Calculated properties

When Sn3C [R-3m] is calculated with HSE, the energy of formation is 0.61 eV per atom.

When half-Heusler HfRhAs is calculated with PET-OMAD-S+D3(BJ) (machine-learned potential), the energy of formation is -0.96 eV per atom.

When Hf2Zr2CN3 [Cmmm] is calculated with MACE-MPA-0 (machine-learned potential), the energy of formation is -1.62 eV per atom.

When BaSrTe2O8 [R-3] is calculated with HSE, the energy of formation is -1.62 eV per atom.

We ran r²SCAN on Ti3Al5 [Fmm2] and found that its energy of formation is -0.23 eV per atom.

When Hg2Zn2S3Se [R3m] is calculated with r²SCAN, the energy of formation is -0.55 eV per atom.

We ran PET-OMat-S (machine-learned potential) on ZnSn5 [Cmmm] (remark: doubtful: it relaxed to a cell whose proportions differ from the given one's by over 8%) and found that its energy of formation is 0.07 eV per atom.

When Ca3SnF2 [Cmcm] is calculated with MS1, the energy of formation is -2.29 eV per atom.